Calculated properties

| compound | system | functional | remark | result |
|---|---|---|---|---|
| substitutional fluorine impurity (F_O) in amorphous In-Ga-Zn-O of composition In:Ga:Zn = 2:3:1 | O site, pre-defect bonds 1.86/2.06 Å to Ga and 2.20/2.23 Å to In, EF = EC, vs. ½F₂ and ½O₂ | HISS | a learned potential made the glass; not checked against measurements; one site in one model | E^f (q = +1) 0.50 eV |
| cyclo[CCHCHCHCH] adsorbed on Ru/Si-terminated CsCl-type RuSi(110) precovered with 14.4 Si per nm² | in-plane cell area 0.97 nm² | rev-vdW-DF2 | this method missed its lab check on clean surfaces | formation energy with CH₄(g) and H₂(g) as reference states 5.83 eV; change in adsorption energy relative to the clean surface (positive = weaker binding) 0.14 eV |
| zinc substituting for hafnium near the interface of amorphous HfO₂ on amorphous InGa₃Zn₂O₈ | a-HfO₂, 0.9 Å from interface 2, 6-fold O-coordinated site, EF = VBM of a-InGa₃Zn₂O₈, μ referenced to hcp Zn and hcp Hf | r2SCAN | one site in one model; includes a wider rearrangement of the stack; not converged with the cell's size; not checked against measurements | defect formation energy E_f for q = +2 9.15 eV; defect formation energy E_f for q = +1 9.24 eV |
| F at an interstitial site in amorphous Ga-Zn oxide (Ga:Zn = 1:1 at. ratio) | site where it relaxes to a fluoride ion in the -1 charge state, d(F–Zn) = 2.07, 2.11, 2.27 Å, EF = EC, μ_F = ½E(F₂) | HISS | a learned potential made the glass; not checked against measurements; one site in one model | E^f (q = -1) -4.12 eV |